Simulation summary

Crystal & Space group & Case & Method & Heat of formation [eV atom⁻¹] & experiment \\
\hline
CaTlBr$_{3}$ & #63 & - & r2SCAN+rVV10 & -1.78 & - \\
triclinic NaSbCl₂F₄ & P1̄ & - & r2SCAN+rVV10 & -2.23 & - \\
K2PdF4 & P4/mmm & no spin & r2SCAN+rVV10 & -2.40 & - \\
ZrAu$_{2}$K$_{2}$Te$_{4}$ & #21 & - & r2SCAN+rVV10 & -0.83 & - \\
Cu$_{2}$ThAs$_{2}$ & #164 & - & r2SCAN+rVV10 & -0.74 & - \\
Cu$_{3}$I$_{2}$Cl & #58 & - & r2SCAN+rVV10 & -0.29 & - \\
Cu$_{4}$SrAs$_{2}$ & #166 & - & PBE & -0.35 & - \\
Zr$_{2}$KTeS$_{3}$ & #139 & - & r2SCAN+rVV10 & -1.59 & - \\
PrCoSi3 & I4mm & - & r2SCAN & -0.59 & - \\
SnNa$_{2}$Cl$_{6}$ & #162 & - & r2SCAN+rVV10 & -1.65 & - \\
Ni$_{2}$TbLaSi$_{4}$ & #38 & - & r2SCAN & -0.85 & - \\
Sc$_{2}$O$_{2}$Te & #164 & - & r2SCAN & -2.94 & - \\
AcKO$_{2}$ & #166 & - & r2SCAN & -2.79 & - \\
Os$_{2}$ZrEr & #123 & - & r2SCAN & -0.44 & - \\
BiBO$_{3}$ & #14 & - & r2SCAN & -1.99 & - \\
GeI2 & Pmmn & - & r2SCAN+D4 & -0.27 & GeI2 (P-3m1): formation enthalpy -88.002 kJ/mol (298 K) \\